Calculated properties

According to HSE06 ΔSCF on r2SCAN+rVV10 geometries, an N atom (in C6H17N3Sn; bonded to 2 C and Sn; accepting an H bond from O; one of 3 alike) of the adsorbed product of the step O-Sn(NMe2)3* + H → O-Sn(NMe2)2(NMeCH2)* + H2 (earlier: Sn(NMe2)4 binds at O-H and loses NMe2 as HNMe2) on α-cristobalite SiO2(101) with 4.9 single silanols per nm² (coverage 0.61 per nm²) (remark: not checked against measurements; the product may have lower forms; less sure, as electrons probably drifted into a level that the hole pulls down) has a core-level N 1s binding-energy shift (relative to N bonded to 2 C and Sn in gaseous Sn(NMe2)4) of 1.07 eV.
At the r2SCAN ΔSCF on r2SCAN+rVV10 geometries level, an N atom (bonded to 2 C and Zr, and to Si of the surface) of intact adsorbed ZrCp(NMe2)3 on amorphous Si$_{3}$N$_{4}$ slab terminated by NH$_{2}$ (4.3 nm⁻²) and NH (4.3 nm⁻²) (areal coverage of 0.86 per square nanometer) (remark: not checked against measurements; one small patch, and a learned potential made the glass; the surface is metastable, as it has a lower form; partly dissociated, with a bond stretched by over 18%; a bond of the surface opens) shows a core-level N 1s binding-energy shift (relative to N bonded to 2 C and Zr in gaseous ZrCp(NMe2)3) of 0.53 eV, an initial-state part of the N 1s shift (relative to N bonded to 2 C and Zr in gaseous ZrCp(NMe2)3) of 1.33 eV and a final-state (screening) part of the N 1s shift (relative to N bonded to 2 C and Zr in gaseous ZrCp(NMe2)3) of -0.80 eV.
At the PBEsol ΔSCF on r2SCAN geometries level, a vacancy–C defect pair (VN–CN) in wurtzite aluminum nitride [P6$_{3}$mc] (charge 0, atom: N with 4 Al at 1.88 to 1.91 Å, 3.1 Å from the defect) (remark: such values missed their lab check) shows a core-level N 1s binding-energy shift (relative to the perfect crystal) of 0.12 eV.
According to PBEsol ΔSCF on r2SCAN+rVV10 geometries, an N atom (in C9H24HfN3; bonded to 2 C and Hf, and to Hf of the surface) of the adsorbed product of the step O-H* + Hf(NEtMe)4 → O-Hf(NEtMe)3* + HNEtMe on hydroxylated m-HfO$_{2}$(001) at a bridging OH coverage of 7.6 nm⁻² (areal coverage of 0.95 per square nanometer) (remark: not checked against measurements; the product may have lower forms) has a core-level N 1s binding-energy shift (relative to N bonded to 2 C and Hf in gaseous Hf(NEtMe)4) of -0.07 eV.
According to RPBE ΔSCF on r2SCAN+rVV10 geometries, an N atom (bonded to 2 C and Si) of intact adsorbed SiH(NMe2)3 on clean NiAl(110) surface (areal coverage of 1.08 per square nanometer) (remark: not checked against measurements; at best metastable, as a reacted form is lower; the hole is probably overscreened in this small cell; a charge-transfer final state, so the main line may lie higher) has a core-level N 1s binding-energy shift (relative to N bonded to 2 C and Si in gaseous SiH(NMe2)3, after adding the adsorbate-free surface's work function) of 0.99 eV.
According to r2SCAN ΔSCF on r2SCAN+rVV10 geometries, an N atom (bonded to H, C and N, and to Ru of the surface) of intact adsorbed 1,2,4-triazole on bare Ru(0001) (coverage 0.99 per nm²) (remark: not checked against measurements) has a core-level N 1s binding-energy shift (relative to N bonded to H, C and N in gaseous triazole, after adding the adsorbate-free surface's work function) of -1.99 eV, an initial-state part of the N 1s shift (relative to N bonded to H, C and N in gaseous triazole, after adding the adsorbate-free surface's work function) of 1.30 eV and a final-state (screening) part of the N 1s shift (relative to N bonded to H, C and N in gaseous triazole, after adding the adsorbate-free surface's work function) of -3.29 eV.
At the PBEsol ΔSCF on HSE06 geometries level, the mean line of the regular N atoms inside the amorphous Si3N4 in a stack of Si3N4 on the polar faces of GaN (remark: one small model of the interface; includes this model's interface dipole) shows a core-level N 1s binding-energy shift (relative to the mean line inside the GaN) of 0.10 eV.
At the HSE06 ΔSCF level, an N atom (bonded to 1 N at 1.55 Å and 2 Si at 1.69 to 1.78 Å; 0.0 Å from the defect's centre; 5.3 Å into the amorphous Si3N4 from the interface) at an N dangling bond (backed by two Si) (charge +1; 5.3 Å into the amorphous Si3N4 from the interface) in a stack of model 2 of the SiO$_{2}$/Si$_{3}$N$_{4}$ interface (remark: atoms' shifts narrowly missed their lab check; one small model of the interface) shows a core-level N 1s binding-energy shift (relative to the same atom without the defect) of 2.12 eV.
At the r2SCAN ΔSCF on r2SCAN+rVV10 geometries level, an N atom (bonded to 4 Mo of the surface) of adsorbed atomic N on half-monolayer (2×1) phase of O in triply coordinated sites on Mo(110) (areal coverage of 0.89 per square nanometer) (remark: not checked against measurements) shows a core-level N 1s binding-energy shift (relative to N bonded to 3 H in gaseous NH3, after adding the adsorbate-free surface's work function) of -3.53 eV, an initial-state part of the N 1s shift (relative to N bonded to 3 H in gaseous NH3, after adding the adsorbate-free surface's work function) of 2.10 eV and a final-state (screening) part of the N 1s shift (relative to N bonded to 3 H in gaseous NH3, after adding the adsorbate-free surface's work function) of -5.63 eV.
At the r2SCAN ΔSCF on r2SCAN+rVV10 geometries level, an N atom (bonded to 2 H and C, and to Zn of the surface; donating an H bond to O) of intact adsorbed aniline on bare amorphous InGaZnO$_{4}$ substrate (areal coverage of 0.86 per square nanometer) (remark: not checked against measurements; one small patch, and a learned potential made the glass) shows a core-level N 1s binding-energy shift (relative to N bonded to 2 H and C in gaseous aniline) of 1.15 eV, an initial-state part of the N 1s shift (relative to N bonded to 2 H and C in gaseous aniline) of 2.55 eV and a final-state (screening) part of the N 1s shift (relative to N bonded to 2 H and C in gaseous aniline) of -1.40 eV.
According to HSE06 ΔSCF on r2SCAN+rVV10 geometries, an N atom (in C4H12NSi; bonded to 2 C and Si, and to Ga of the surface) of reacted SiMe3(NMe2) (split into C4H12NSi (on Ga and N) and CH3 (on Ga)) on clean GaN(10$\bar{1}$0) surface (areal coverage of 1.01 per square nanometer) (remark: not checked against measurements; other products may be lower) has a core-level N 1s binding-energy shift (relative to N bonded to 2 C and Si in gaseous SiMe3(NMe2)) of 1.12 eV.
At the r2SCAN ΔSCF level, P on Si's site next to interstitial N in 4H-SiC [P63mc] (4H polytype, charge 0, on the Si site with 4 C at 1.89 to 1.90 Å, atom: N with 1 C at 1.42 Å, 1 P at 1.57 Å and 1 Si at 1.98 Å, part of the defect) (remark: such values missed their lab check) shows a core-level N 1s binding-energy shift (relative to N on C's site at charge +1) of -1.87 eV, an initial-state part of the N 1s shift (relative to N on C's site at charge +1) of -2.08 eV and a final-state (screening) part of the N 1s shift (relative to N on C's site at charge +1) of 0.21 eV.